According to detailed balance with unit sticking on optB88-vdW//rev-vdW-DF2, BH2N(C(CH3)(NCH3))(CH3)* on Ru(0001) (remark: the same calculation in rev-vdW-DF2 missed its lab check on binding energies) has a log10 of the desorption rate constant in s⁻¹ (200 °C) of -14.1, a log10 of the desorption rate constant in s⁻¹ (300 °C) of -8.0 and a log10 of the desorption rate constant in s⁻¹ (400 °C) of -3.7.
At the LAK on r2SCAN geometries level, an O atom (bonded to 4 Zn at 1.84 to 2.08 Å) in amorphous InGaZnO4 with a low mass density of 4.75 g cm⁻³ (defect-free, quenched sample 3) (remark: such values missed their lab check; a learned potential made the glass) shows a quadrupole coupling C_Q of ¹⁷O of 2.24 MHz.
According to transition-state theory with Eckart tunneling on PBE0-D3(BJ)//ωB97X-D3(BJ), the gas-phase protolysis RhCp(CO)2 + HI → RhI(CO)2 + CpH (remark: the same calculation in ωB97M-V missed its lab check on rates) has a log10 of the rate constant in cm³ molecule⁻¹ s⁻¹ (100 °C, high-pressure limit) of -24.2, a log10 of the rate constant in cm³ molecule⁻¹ s⁻¹ (200 °C, high-pressure limit) of -22.0, a log10 of the rate constant in cm³ molecule⁻¹ s⁻¹ (300 °C, high-pressure limit) of -20.6 and a log10 of the rate constant in cm³ molecule⁻¹ s⁻¹ (400 °C, high-pressure limit) of -19.6.
According to ωB97X-D3(BJ), the gas-phase ligand redistribution reaction Si(CH3)3(N(CH3)2) + BH3 → SiH(CH3)2(N(CH3)2) + BH2CH3 has an activation entropy at 298 K and 1 bar (from separated reactants, singlet path) of -176.1 J/(mol K) and a zero-point contribution to the activation enthalpy (from separated reactants, singlet path) of 18.3 kJ/mol.
According to scalar-relativistic r2SCAN, a neutral Os atom interacting with a neutral Au atom in vacuum (lowest electronic state found, positive if the Au end is positive) has a dipole moment (0.45 Å apart) of 0.22 D, a dipole moment (0.5 Å apart) of -1.46 D, a dipole moment (0.6 Å apart) of -3.29 D, a dipole moment (0.7 Å apart) of -2.37 D, a dipole moment (0.8 Å apart) of -1.42 D and a dipole moment (0.9 Å apart) of -1.06 D.
According to HSE06-D3(BJ)//r2SCAN+rVV10 with a ωB97M-V cluster correction, the reaction O-SiH2I* + NH2 → O-SiHI* + NH3 (hydrogen abstraction by a radical; following O-H* + SiH2I2 → O-SiH2I* + HI; the grafted Si is bonded to one O of the surface) on α-cristobalite SiO2(101) with a single-silanol density of 4.9 nm⁻² (1.63 nm² cell) (remark: not checked against measurements; depends by tenths of an eV on whether the radical is hydrogen-bonded; depends on whether the radical takes a hydrogen bond) has an activation barrier (from the adsorbed state) of 0.24 eV, a transition-state energy (relative to the separated reactants) of -0.34 eV, a reverse barrier (from the adsorbed products) of 1.18 eV and an overall barrier (largest rise from any state to a later one, desorption included) of 0.65 eV.
According to rev-vdW-DF2, monoclinic ZrO2 has a highest phonon frequency, without LO-TO splitting of 776 cm-1, a zero-point energy of 0.068 eV/atom and a vibrational entropy at 298 K per mole of formula units of 53.5 J/(mol K).
At the RPBE//rev-vdW-DF2 level, the reaction Al(acac)(CH3)* → Al(CH3)* + acac* on Co(0001) (acac: acetylacetonate) (remark: this method puts whole depositions too far uphill) shows a reaction energy (each species adsorbed separately) of 0.65 eV.
At the r2SCAN+rVV10 level, the reaction Si-H* + SiMe3(NMe2) → Si-SiMe3* + HNMe2 (SiMe3(NMe2) = (dimethylamino)trimethylsilane) on (0001) face of 4H-SiC with a single hydrogen atom on every outermost silicon (0.98 nm² cell) (remark: not checked against measurements; on the hexagonally stacked one of this polytype's two terraces) shows a reaction energy (from the separated reactants to the adsorbed products) of 0.53 eV, a reaction energy (from the separated reactants to the separated products) of 0.83 eV and a desorption energy of the gaseous product of 0.30 eV.
According to DFT (r2SCAN), rock salt ZrP (remark: not checked against measurements) has a share of the Fermi surface area (open sheets) of 86 % and a share of the Fermi surface area (closed electron pockets) of 14 %.
At the RPBE on r2SCAN geometries level, Pt_Ti in TiAlN2 (space group I4_1/amd, #141) (an ordered alloy) (remark: not checked against measurements) shows a solution energy (against bulk Pt and bulk Ti) of 6.38 eV.
At the scalar-relativistic ωB97M-V level, a neutral N atom interacting with a neutral Ba atom in vacuum (lowest electronic state found, relative to the separate atoms) (remark: not checked against measurements) shows an interaction energy (0.2 Å apart) of 7170.0 eV, an interaction energy (0.25 Å apart) of 4418.3 eV, an interaction energy (0.3 Å apart) of 2915.3 eV, an interaction energy (0.35 Å apart) of 2032.0 eV, an interaction energy (0.4 Å apart) of 1460.8 eV and an interaction energy (0.45 Å apart) of 1064.1 eV.
According to r2SCAN+rVV10, one H2 molecule in a-HfO2 (at one cell's lowest site, centred 2.14 Å from the nearest atom of the undisturbed glass, closest contact H to O 2.08 Å, at rest) (remark: a learned potential made the glass; bonds of the glass change; for the intact gas, which may also react with the glass) has a harmonic wavenumber of the guest with the glass held still (highest mode) of 4260 cm-1, a harmonic wavenumber of the guest with the glass held still (2nd highest mode) of 720 cm-1, a harmonic wavenumber of the guest with the glass held still (3rd highest mode) of 620 cm-1, a harmonic wavenumber of the guest with the glass held still (4th highest mode) of 550 cm-1, a harmonic wavenumber of the guest with the glass held still (5th highest mode) of 490 cm-1 and a harmonic wavenumber of the guest with the glass held still (6th highest mode) of 390 cm-1.
According to DFT (PBEsol), the (320) surface of Mo (space group Im-3m) (unreconstructed, vicinal to (110)) (remark: not checked against measurements) has a surface energy of 3.38 J/m². As measured, Mo (Im-3m) has a mean surface energy of 1.96 J/m² (at melting point).
According to r2SCAN on HSE06 geometries, N_i in wurtzite AlN (space group P6_3mc, #186) (charge 0, spin 1/2, about Cs symmetry, nucleus: N with 1 N at 1.36 Å and 2 Al at 1.83 to 1.84 Å, part of the defect and with the most spin) has a quadrupole coupling eQVzz/h of ¹⁴N of -5.15 MHz and a net spin on the atom (in its Voronoi cell) of 0.607 electrons.
At the r2SCAN+rVV10 level, RuCp2 adsorbed on TiN(111), with a full layer of O in the places of the next N (coverage 1.08 per nm², intact) (remark: an idealized termination; a bond of the surface opens) shows a deformation energy of the surface of 1.63 eV, a deformation energy of the adsorbate of 0.29 eV, an interaction energy of the deformed adsorbate and surface of -2.63 eV and a nonlocal dispersion term of the adsorption energy of -0.49 eV.
At the rev-vdW-DF2//r2SCAN+rVV10 level, the etch step F2(g) → F (on a further H) + F (on a further N), with the surface's N-H parted, which frees HF (the first reaction of F2 near the Si-N back bond of (*N)3SiF) on amorphous Si3N4 with 4.3 F and 4.3 NH per nm² (at a site with one N that starts bonded to Si at 1.74, Si at 1.77 and Si at 1.79 Å, 1.16 nm² cell) (remark: not checked against measurements; its edge-sharing tetrahedra may be unusually reactive; one patch of a glass that a learned potential made; one site of one small amorphous model; the surface is metastable, as it has a lower form) shows a reaction energy (from the separated reactants to the product) of -1.97 eV.
At the rev-vdW-DF2 level, the cyclo-C(CHCH2)CHCHCHCH adsorption structure on Ir(111) (remark: this method missed its lab check) shows a formation energy (against CH4(g) and H2(g)) of 4.99 eV.
According to optB88-vdW//r2SCAN+rVV10, an inhibitor layer of butylphosphonic acid (bound by BuPO3H2 + OH* → PC4H10O3* + H2O) on amorphous Al2O3 with 7.2 OH per nm² (1.11 nm² cell) (remark: r2SCAN+rVV10 missed its lab check on layers' densities and losses; one patch of a glass that a learned potential made; the slab has a lower form) has a reaction energy per added molecule (from 0 to 0.9 per nm²) of -1.74 eV, a reaction energy per added molecule (from 0.9 to 1.8 per nm²) of -1.50 eV, a reaction energy per added molecule (from 1.8 to 2.7 per nm²) of -1.36 eV, a reaction energy per added molecule (from 2.7 to 3.6 per nm²) of -0.89 eV, a reaction energy per added molecule (from 3.6 to 4.5 per nm²) of -0.99 eV and a reaction energy per added molecule (from 4.5 to 5.4 per nm²) of -1.32 eV.
According to r2SCAN on r2SCAN+rVV10 geometries, an N atom (in C6H19N3Sn; bonded to H, 2 C and Sn; donating an H bond to O) of reacted Sn(NMe2)4 (split into C6H19N3Sn (with H from the slab, on Si) and C2H6N (on Si)) on Si(100)-2×1 surface saturated with H–Si–Si–OH dimers, all oriented the same way within a row (coverage 0.85 per nm²) (remark: other products may be lower) has a Bader charge of N (ground state) of -1.26 e, a Bader charge of N (with the core hole, counting its charge) of -1.22 e and an adsorbate's gain of Bader electrons with the core hole (which overstates the charge transfer) of 0.29.
At the HSE06 on r2SCAN geometries level, an O atom (bonded to 1 In and 3 Zn; 3.36 Å from the defect) at an O vacancy (charge +2; the missing O was bonded to 3 In and 2 Zn; nearest metals In at 2.5 Å, In at 2.5 Å, Zn at 2.5 Å, In at 2.6 Å and Zn at 2.7 Å) in amorphous InZnO_x (In/Zn = 1/5) (remark: such values missed their lab check; a learned potential made the glass; the sign means little, as η is near 1) shows a quadrupole coupling C_Q of ¹⁷O of 1.44 MHz.
At the r2SCAN+rVV10 level, one Au atom on free-standing single-layer 1H-MoS2 with a lone substitutional Nb on one Mo position (remark: this method missed its lab check) shows a binding energy (at its deepest site, against the free atom, positive if bound) of 1.88 eV, an energy relative to the free atom (at the transition state for passing through) of 4.28 eV, an energy relative to bulk Au (at its deepest site) of 1.94 eV, an energy relative to bulk Au (at the transition state for passing through) of 8.09 eV, an energy relative to an adatom on the pristine sheet (at its deepest site) of -0.84 eV and an energy relative to an adatom on the pristine sheet (at the transition state for passing through) of 5.32 eV.
At the B3LYP-D4/C-PCM with no outer waters level, [CoCl(H2O)5]²⁺ in aqueous solution (octahedral, singlet) shows a bond length from Co to Cl of 2.213 Å, a shortest bond length from Co to water of 1.919 Å and a longest bond length from Co to water of 1.962 Å.
At the ωB97M-V//ωB97X-D3(BJ) level, the gas-phase dissociative electron attachment e⁻ + SeH(SiMe3) → Se(SiMe3) + H⁻ (remark: not checked against measurements) shows a thermochemical threshold energy at 0 K of 2.48 eV.
According to r2SCAN+rVV10, the reaction Ga* + 3 F* + 3 SiCl4(g) → Ga vacancy + GaCl3(g) + 3 SiFCl3(g) at a top Ga atom (originally bonded to 6 F) on hexacoordinate site on the (01-12) face of GaF3 (2.01 nm² cell) (remark: this method missed its lab check on which materials etch) has an overall reaction energy per atom removed of 1.89 eV.
At the transition-state theory on r2SCAN+rVV10 level, the reaction O-H* + MoCl5 → O-MoCl4* + HCl at a full inhibitor layer of aniline (bound by aniline + OH* → C6H6N* + H2O; 2.7 per nm²), less one molecule per cell, on amorphous TiO2 with 4.1 OH/nm² (1.46 nm² cell, gas at 10 Pa) (remark: not checked against measurements; from a constrained structure, not a true saddle; one patch of a glass that a learned potential made; the products lie above the transition state; with estimated vibrations) shows a log10 of the prefactor of the reaction from the adsorbed state in s⁻¹ (400 °C) of 13.2 and a log10 of the rate constant of the reaction from the adsorbed state in s⁻¹ (400 °C) of 9.1.
According to r2SCAN+rVV10, OH occupying one Se site in an unsupported 1T-phase ZrSe2 monolayer (remark: such values missed their lab check) has a transition level above valence band (+1/-1) of 0.69 eV, a transition level below conduction band (+1/-1) of 0.16 eV and a transition level relative to the vacuum level (+1/-1) of -5.30 eV.
At the rev-vdW-DF2 level, Al(CH3)I2 adsorbed on Cu(111) shows a shortest bond from adsorbate Al to surface Cu of 2.50 Å, a shortest bond from adsorbate I to surface Cu of 2.75 Å, a Al-C bond length within the adsorbate of 1.96 Å, a C-H bond length within the adsorbate of 1.10 Å and a longest Al-I bond length within the adsorbate of 2.99 Å.
According to PBE0-D3(BJ)//ωB97X-D3(BJ), the metathesis reaction SiHCl3 + BH3 → SiH2Cl2 + BH2Cl in the gas phase (remark: not checked against measurements) has a reaction enthalpy at 298 K of -8.4 kJ/mol.